We ran a calculation of effective masses (r²SCAN on HSE06's structure, without spin-orbit coupling) on CuAu-I InAlAs₂ and found that its splitting between the spin-up and spin-down conduction band minima is 0.00 eV, its splitting between the lowest and next conduction bands at the conduction band minimum is 0.84 eV, its smallest energy separation to the next band among states near the valence band maximum is 0.00 eV, its lowest hole effective mass in any crystal direction is 0.37 m_e, its effective hole mass m_h* along the direction of largest mass is 0.50 m_e and its energy separation between the VBM and the opposite-spin valence band edge is 0.00 eV. We ran a calculation of effective masses (r²SCAN on HSE06's structure, without spin-orbit coupling) on chalcopyrite MgSnP₂ and found that its splitting between the spin-up and spin-down conduction band minima is 0.00 eV, its splitting between the lowest and next conduction bands at the conduction band minimum is 0.18 eV, its smallest energy separation to the next band among states near the valence band maximum is 0.01 eV, its lowest hole effective mass in any crystal direction is 0.56 m_e, its effective hole mass m_h* along the direction of largest mass is 0.66 m_e and its energy separation between the VBM and the opposite-spin valence band edge is 0.00 eV. When BaBi2Ta2O9 (I4/mmm) is calculated with a calculation of effective masses (r²SCAN on HSE06's structure, without spin-orbit coupling), the splitting between the spin-up and spin-down conduction band minima is 0.00 eV, the splitting between the lowest and next conduction bands at the conduction band minimum is 0.11 eV, the smallest energy separation to the next band among states near the valence band maximum is 0.00 eV, the lowest hole effective mass in any crystal direction is 1.85 m_e, the energy separation between the VBM and the opposite-spin valence band edge is 0.00 eV and the separation ΔE between the top valence band and the next lower band at the hole band edge is 0.02 eV. We ran a calculation of effective masses (r²SCAN on HSE06's structure, without spin-orbit coupling) on potassium tetrabromoindate (KInBr₄) (No. 52) and found that its splitting between the spin-up and spin-down conduction band minima is 0.00 eV, its splitting between the lowest and next conduction bands at the conduction band minimum is 0.37 eV, its smallest energy separation to the next band among states near the valence band maximum is 0.00 eV, its lowest hole effective mass in any crystal direction is 2.35 m_e, its effective hole mass m_h* along the direction of largest mass is 11.85 m_e and its energy separation between the VBM and the opposite-spin valence band edge is 0.00 eV. When Zn₄Te₃Se (No. 160) is calculated with a calculation of effective masses (r²SCAN on HSE06's structure, without spin-orbit coupling), the splitting between the spin-up and spin-down conduction band minima is 0.00 eV, the splitting between the lowest and next conduction bands at the conduction band minimum is 1.22 eV, the smallest energy separation to the next band among states near the valence band maximum is 0.00 eV, the lowest hole effective mass in any crystal direction is 0.42 m_e, the effective hole mass m_h* along the direction of largest mass is 2.83 m_e and the energy separation between the VBM and the opposite-spin valence band edge is 0.00 eV. We ran a calculation of effective masses (r²SCAN on HSE06's structure, without spin-orbit coupling) on xenotime yttrium phosphate (No. 141) and found that its splitting between the spin-up and spin-down conduction band minima is 0.00 eV, its splitting between the lowest and next conduction bands at the conduction band minimum is 0.39 eV, its smallest energy separation to the next band among states near the valence band maximum is 0.07 eV, its lowest hole effective mass in any crystal direction is 2.35 m_e, its effective hole mass m_h* along the direction of largest mass is 8.47 m_e and its energy separation between the VBM and the opposite-spin valence band edge is 0.00 eV. We ran a calculation of effective masses (r²SCAN on HSE06's structure, without spin-orbit coupling) on Sr3Nb2O8 (R-3m) and found that its splitting between the spin-up and spin-down conduction band minima is 0.00 eV, its splitting between the lowest and next conduction bands at the conduction band minimum is 0.60 eV, its smallest energy separation to the next band among states near the valence band maximum is 0.00 eV, its lowest hole effective mass in any crystal direction is 2.58 m_e, its effective hole mass m_h* along the direction of largest mass is 4.39 m_e and its energy separation between the VBM and the opposite-spin valence band edge is 0.00 eV. When NbSiO₄ (No. 141) is calculated with a calculation of effective masses (r²SCAN on HSE06's structure, without spin-orbit coupling), the splitting between the spin-up and spin-down conduction band minima is 0.00 eV, the splitting between the lowest and next conduction bands at the conduction band minimum is 0.00 eV, the lowest hole effective mass in any crystal direction is 1.31 m_e, the effective hole mass m_h* along the direction of largest mass is 3.47 m_e and the energy separation between the VBM and the opposite-spin valence band edge is 0.00 eV. We ran a calculation of effective masses (r²SCAN on HSE06's structure, without spin-orbit coupling) on RhNbO₄ (No. 109) and found that its splitting between the spin-up and spin-down conduction band minima is 0.00 eV, its splitting between the lowest and next conduction bands at the conduction band minimum is 0.72 eV, its smallest energy separation to the next band among states near the valence band maximum is 0.49 eV, its lowest hole effective mass in any crystal direction is 1.36 m_e, its effective hole mass m_h* along the direction of largest mass is 1.56 m_e and its energy separation between the VBM and the opposite-spin valence band edge is 0.00 eV. We ran a calculation of effective masses (r²SCAN on HSE06's structure, without spin-orbit coupling) on CuAu-ordered InGaP2 (P-4m2) and found that its splitting between the spin-up and spin-down conduction band minima is 0.00 eV, its splitting between the lowest and next conduction bands at the conduction band minimum is 0.64 eV, its smallest energy separation to the next band among states near the valence band maximum is 0.00 eV, its lowest hole effective mass in any crystal direction is 0.37 m_e, its effective hole mass m_h* along the direction of largest mass is 0.48 m_e and its energy separation between the VBM and the opposite-spin valence band edge is 0.00 eV. When KNbOI₄ (No. 5) is calculated with a calculation of effective masses (r²SCAN on HSE06's structure, without spin-orbit coupling), the splitting between the spin-up and spin-down conduction band minima is 0.00 eV, the splitting between the lowest and next conduction bands at the conduction band minimum is 1.37 eV, the smallest energy separation to the next band among states near the valence band maximum is 0.13 eV, the lowest hole effective mass in any crystal direction is 0.61 m_e, the effective hole mass m_h* along the direction of largest mass is 32.53 m_e and the energy separation between the VBM and the opposite-spin valence band edge is 0.00 eV. We ran a calculation of effective masses (r²SCAN on HSE06's structure, without spin-orbit coupling) on zircon-type ScPO4 (I41/amd) and found that its splitting between the spin-up and spin-down conduction band minima is 0.00 eV, its splitting between the lowest and next conduction bands at the conduction band minimum is 0.08 eV, its smallest energy separation to the next band among states near the valence band maximum is 0.15 eV, its lowest hole effective mass in any crystal direction is 1.95 m_e, its effective hole mass m_h* along the direction of largest mass is 7.69 m_e and its energy separation between the VBM and the opposite-spin valence band edge is 0.00 eV.